DFT results

G0W0@r2SCAN (with r2SCAN's spin-orbit coupling added) gives TaO(PO$_{4}$) (Imm2) a calculated spin-orbit-corrected G0W0 minimum direct gap of 6.10 eV and a calculated difference between the direct and fundamental band gaps (G0W0+SOC) of 0.39 eV.
G0W0@r2SCAN (with r2SCAN's spin-orbit coupling added) predicts that Ba$_{2}$Zn$_{2}$As$_{2}$O (P-6m2) has a calculated spin-orbit-corrected G0W0 minimum direct gap of 1.18 eV and a calculated difference between the direct and fundamental band gaps (G0W0+SOC) of 0.00 eV.